At the r2SCAN ΔSCF on r2SCAN+rVV10 geometries level, a C atom (bonded to 3 H and C; C-C 1.51 Å; one of 2 alike) of gaseous bis(N,N'-diisopropylacetamidinato)magnesium (Mg(iPr-amd)2) (isolated molecule) (remark: its lab check passed, but lacked some of these elements) shows a core-level C 1s binding energy (from the vacuum level, calibrated to one measured line) of 290.45 eV, a core-level C 1s binding-energy shift (relative to C bonded to 4 H in gaseous CH4) of -0.39 eV, an initial-state part of the C 1s shift (relative to C bonded to 4 H in gaseous CH4) of 0.57 eV and a final-state (screening) part of the C 1s shift (relative to C bonded to 4 H in gaseous CH4) of -0.96 eV.
According to DFT-r2SCAN, an interstitial Ba impurity in carbon-doped silicon oxide (SiCOH) with 2 CH3 per 3 Si (charge +2, mean over cells) (remark: the glass is a bond-switching model) has a Bader charge of Ba (at the start of migration) of 1.73 e, a net spin moment (at the start of migration) of 0 μB, a distance from Ba to its nearest atom (at the start of migration) of 2.73 Å and a strain energy of the glass (at the start of migration) of 1.12 eV.
At the rev-vdW-DF2 level, the reaction Ru(acac)3* → Ru(CH3C(O)CHC(CH2)O)(acac)2* + H* on Ru(0001) precovered with 5.7 NH per nm² (1.59 nm² cell, acac: acetylacetonate) shows a C-H distance in the transition state (breaking bond) of 1.44 Å, a magnitude of the transition state's imaginary frequency (rigid slab) of 845 cm-1 and a net Bader charge on the adsorbate in the transition state of -1.35 e.
According to transition-state theory with Eckart tunneling on PBE0-D3(BJ)//ωB97X-D3(BJ), the gas-phase ligand exchange SiH(CH3)3 + BH3 → SiH2(CH3)2 + BH2CH3 (remark: not checked against measurements) has a log10 of the rate constant in cm³ molecule⁻¹ s⁻¹ (100 °C, high-pressure limit) of -18.3, a log10 of the rate constant in cm³ molecule⁻¹ s⁻¹ (200 °C, high-pressure limit) of -17.4, a log10 of the rate constant in cm³ molecule⁻¹ s⁻¹ (300 °C, high-pressure limit) of -16.7 and a log10 of the rate constant in cm³ molecule⁻¹ s⁻¹ (400 °C, high-pressure limit) of -16.2.